DFT results

tetragonal CuSb3Zr2 (space group P-4m2, #115), +2% biaxial strain in the (001) plane, other dimensions held | SevenNet-l3i5 (machine-learned potential) | ΔE vs. the undeformed cell: 8.422 meV/atom | mean in-plane stress σ∥ (positive = tensile): 2.742 GPa
cubic F6HgRb2 (space group Fm-3m, #225), +1.6% uniaxial strain along [001] | PBEsol | ΔE vs. the undeformed cell: -0.275 meV/atom | stress along the uniaxial loading direction (positive for tension): -0.187 GPa